{"compound": "TiTaAuC", "space_group": "No. 160", "method": "r2SCAN+rVV10", "mean density of states in a window of roughly ±0.2 eV centred on EF [states/eV per atom]": 0.309, "Fermi velocity averaged over the Fermi surface [10⁵ m/s]": 3.032, "isotropically averaged Drude plasma energy [eV]": 2.440, "in-plane Drude plasma frequency [eV]": 2.753, "c-axis Drude plasma frequency [eV]": 1.647, "directionally averaged resistivity–mean free path product [10⁻¹⁶ Ω m²]": 30.86}